First-principles data

Within r²SCAN+rVV10, a freestanding Hf₀.₅Zr₀.₅O₂ membrane with (-111) faces and 6 cation layers, derived from the monoclinic P21/c polymorph (Hf and Zr in alternate planes, bare, doped with 2 Sm for Hf and 1 O vacancy per 44 Å² cell, dopants in the middle layers) (remark: not checked against measurements) is found to have a mean effective coordination number of Sm of 6.6, a mean bond length of Sm of 2.325 Å, a mean Bader charge of Sm of 2.13 e, a shortest distance from Sm to Sm of 3.64 Å, a shortest distance from Sm to O vacancy of 1.82 Å and a mean change in the bond vectors far from the dopants of 0.06 Å.